HSE06 on r2SCAN geometries predicts that an O atom (bonded to 1 In, 1 Ga and 1 Zn; 3.62 Å from the defect) at an O vacancy holding one H (charge +1; as H on metal; the missing O was bonded to 1 In and 2 Zn; nearest metals Zn at 1.8 Å, In at 2.2 Å, Zn at 2.9 Å, Ga at 3.1 Å and Ga at 3.2 Å) in low-density a-InGaZnO₄ (ρ = 5.24 g/cm³) (remark: such values missed their lab check; a learned potential made the glass) has a quadrupole coupling C_Q of ¹⁷O of 4.41 MHz.
transition-state theory on ωB97M-V//r2SCAN+rVV10 gives the reaction O-SiPh(OMe)2* + H2O → O-SiPh(OH)(OMe)* + MeOH (co-reactant's ligand exchange; following O-H* + SiPh(OMe)3 → O-SiPh(OMe)2* + MeOH; the grafted Si is bonded to one O of the surface) on OH-terminated α-cristobalite SiO₂(101), 4.9 single SiOH/nm² (1.63 nm² supercell) (remark: r2SCAN+rVV10 missed its lab check on barriers; a higher saddle may lie on the way) a log10 of the rate of crossing the barrier in s⁻¹ (from the gas at 1 Torr, per free site, 100 °C) of -7.6, a log10 of the rate of crossing the barrier in s⁻¹ (from the gas at 1 Torr, per free site, 200 °C) of -5.9, a log10 of the rate of crossing the barrier in s⁻¹ (from the gas at 1 Torr, per free site, 300 °C) of -4.8, a log10 of the rate of crossing the barrier in s⁻¹ (from the gas at 1 Torr, per free site, 400 °C) of -4.0, a log10 of the rate constant of crossing the barrier in s⁻¹ (from the adsorbed state, 100 °C) of -5.9 and a log10 of the rate constant of crossing the barrier in s⁻¹ (from the adsorbed state, 200 °C) of -2.4.
DFT-r2SCAN predicts that C on Si's site at the extrinsic stacking fault on (111) in Si [Fd-3m] (charge 0) has a Bader charge of C (on the site nearest the fault plane) of -2.48 e, a distance from C to its nearest atom (on the site nearest the fault plane) of 2.013 Å, a Bader charge of C (far from the fault) of -2.48 e, a distance from C to its nearest atom (far from the fault) of 2.011 Å and a relaxation volume (far from the fault) of -24.9 Å³.
transition-state theory on rev-vdW-DF2//r2SCAN+rVV10 gives (tert-butyl)phosphine adsorbed on amorphous HfO2 with 6.7 OH per nm² (1.19 nm² cell) (remark: not checked against measurements; one patch of a glass that a learned potential made) a Arrhenius activation energy of molecular desorption (250 °C) of 0.76 eV, a log10 of the rate constant of molecular desorption in s⁻¹ (150 °C) of 7.9, a log10 of the rate constant of molecular desorption in s⁻¹ (250 °C) of 9.6, a log10 of the rate constant of molecular desorption in s⁻¹ (350 °C) of 10.8 and a log10 of the rate constant of molecular desorption in s⁻¹ (450 °C) of 11.6.
transition-state theory on optB88-vdW//r2SCAN+rVV10 gives the reaction [C5H6O2]H* + Ti(NMe2)4 → [C5H6O2]Ti(NMe2)3* + HNMe2 (Ti(NMe2)4 = tetrakis(dimethylamido)titanium) at a full inhibitor layer of acetylacetone (enol) (bound by Hacac → C5H7O2* + ½ H2; 2.5 per nm²), less one molecule per cell, on bare Ru(0001) surface (1.57 nm² periodic slab, gas held at 10 Pa) (remark: not checked against measurements; with estimated vibrations) a log10 of the rate constant of the reaction from the adsorbed state in s⁻¹ (250 °C) of 10.4, a log10 of the reverse rate constant in s⁻¹ (250 °C) of 9.0 and a log10 of the reaction probability per collision (250 °C) of -0.1.
DFT-PBEsol predicts that the band of the bend of OH bonded to two Al (mixed with the rock of CH3 bonded to Si; the 2nd highest in wavenumber of 3 such; 2 modes per cell) at the reacting site after the step O-H* + SiMe3Cl → O-SiMe3* + HCl on hydroxylated α-Al2O3(0001), with 15.3 bridging OH per nm² (1.4 nm² cell) (remark: not checked against measurements; the product may have lower forms; rough, from few k-points) has an infrared intensity (per cell, summed over both in-plane directions) of 370 km/mol.
r2SCAN+rVV10 gives a C atom (in C3H9Si; bonded to 3 H and Si) of reacted SiMe3Cl (split into C3H9Si (on Mo) and Cl (on Mo)) on bare Mo(110) (coverage 0.89 per nm²) (remark: other products may be lower) a shortest bond length C-H of 1.09 Å, a longest bond length C-H of 1.10 Å, a bond length C-Si of 1.89 Å and a height above the adsorbate-free surface's top heavy atom of 3.5 Å.
r2SCAN+rVV10//rev-vdW-DF2 predicts that NO(ads) on nitrogen-terminated ε-TaN(101̄1) (remark: the same calculation in rev-vdW-DF2 missed its lab check) has an adsorption energy (negative if bound) of -4.65 eV and a formation energy (against NH3(g), H2O(g) and H2(g)) of -0.19 eV.